Calculated properties

CaScPt2Al (space group I-4m2); rev-vdW-DF2 (remark: doubtful: it includes the strain energy of another functional's geometry); energy of formation: -1.04 eV per atom
Sc2IrSn (space group P4/mmm); DFT (PBEsol); elastic constant C33: 133.1 GPa; elastic constant C44: 37.77 GPa; Drude plasma energy (mean over directions): 3.903 eV; Drude plasma energy (in the basal plane): 3.521 eV; Drude plasma energy (along c): 4.572 eV; resistivity times mean free path, ρλ (mean over directions): 16.05 10⁻¹⁶ Ω m²
AlLiSe4Zn2 (space group I-4); DD-RSH-CAM; computed band gap: 3.64 eV
AlInN4Sc2 (space group Pm), +0.5% (010) biaxial strain; MN15; computed smallest direct gap: 4.601 eV
Ta2MoN3 (space group R32); rev-vdW-DF2; density of states within about 0.2 eV of the Fermi level: 0.394 states/eV per atom
BaPb3Te4 (space group Cmmm); MN15; computed band gap: 2.58 eV
Cu2Zr3 (space group I4/mmm); r²SCAN+SOC; density of states within about 0.2 eV of the Fermi level: 0.736 states/eV per atom
ScHf3Zr2 (space group P-62m); rev-vdW-DF2; density of states within about 0.2 eV of the Fermi level: 0.677 states/eV per atom
BCNbZr (space group P4/mmm); DFT (PBEsol); lowest optical phonon at the zone centre (negative if imaginary): 208.8 cm⁻¹; resistivity from phonons at 300 K (in the basal plane): 30.67 μΩ cm; resistivity from phonons at 300 K (along c): 25.05 μΩ cm; electron-phonon coupling constant λ: 0.375; electrons' mean free path at 300 K: 11.37 nm
Cl4Cs2KRb (space group P2/m); DFT (PBEsol); volume: 36.7 Å³ per atom
Ga2NP (space group R3m), uniaxial strain ε = +1% along [1-100]; DFT (PBEsol); density of states within about 0.2 eV of the Fermi level: 0.079 states/eV per atom; Drude plasma energy (mean over directions): 1.570 eV; resistivity times mean free path, ρλ (mean over directions): 89.43 10⁻¹⁶ Ω m²; energy relative to the unstrained cell: 0.614 meV/atom; uniaxial stress, positive in tension: 1.326 GPa
AlAs5Ga2In2 (space group Imm2); DFT (PBEsol); volume: 24.8 Å³ per atom
Al2InN4Y (space group I-4), +1.5% (001) biaxial strain; DFT-LDA; computed band gap: 1.70 eV
MgTe2Zn (space group Pmc2_1), +1.2% (100) biaxial strain; DFT (r2SCAN); volume: 31.6 Å³ per atom
CaMg2P2 (space group P-3m1), -1.2% uniaxial strain along [0001]; hybrid DFT (HSE06); computed smallest direct gap: 3.204 eV
SrGa2O4 (strontium gallate) (space group P2_1), constrained to the SrAl2O4 lattice; DSH; computed band gap: 6.83 eV [measured: unstrained SrGa2O4 (phase not stated): optical gap 4.7 eV (optical absorption)]
BeCd3Se4 (space group P-43m); DFT (PBEsol) (remark: doubtful); static permittivity: 10.6
NbVC (space group P4/nmm); DFT (r2SCAN); energy of formation: -0.58 eV per atom
As4CaMg5 (space group P-3m1); HSE12; mean electron mass: 0.33 electron masses
Al2InN4Sc (space group R-3m); PET-OMAD-S (machine-learned potential); bulk modulus: 214 GPa
MgCN2 (magnesium cyanamide) (space group R-3m), under 4 GPa pressure; MACE-MPA-0 (machine-learned potential); volume: 11.1 Å³ per atom
AsCu2LaP (space group I4mm); DFT (r2SCAN); resistivity times mean free path, ρλ (along c): 12.21 10⁻¹⁶ Ω m²
Ca6Se8Zr (space group Fm-3m), -2.25% (001) biaxial strain; DFT (PBEsol) (remark: without LO-TO splitting); top optical phonon: 274 cm⁻¹
BaIrO6Si (space group P312), uniaxial strain ε = +1% along [11-20]; DFT (PBEsol) (remark: doubtful); volume: 13.7 Å³ per atom
MgSiO3 (magnesium metasilicate) (space group P2_1/m); r²SCAN+rVV10; mean electron mass: 0.44 electron masses
CuMgSe4Zn2 (space group I-42m); r²SCAN+SOC; volume: 23.0 Å³ per atom
delta-Al3Pd2 (space group P-3m1); WC; energy of formation: -0.79 eV per atom
GaInS2 (space group R-3m); optB88-vdW (remark: without LO-TO splitting); top optical phonon: 276 cm⁻¹
full-Heusler Co2FeGe, uniaxial strain ε = -0.8% along [111]; DFT (PBEsol); volume: 11.2 Å³ per atom
GeMnZn (space group P4/nmm); DFT (PBEsol) (remark: not the ground state); volume: 14.1 Å³ per atom
C2GeSiTi4 (space group P-6m2); mBEEF (remark: doubtful: it includes the strain energy of another functional's geometry); energy of formation: -0.85 eV per atom
Ga2MgSe2Te2 (space group C2), +2% (100) biaxial strain; DFT (r2SCAN); energy relative to the unstrained cell: 3.591 meV/atom; mean in-plane stress, positive in tension: 0.958 GPa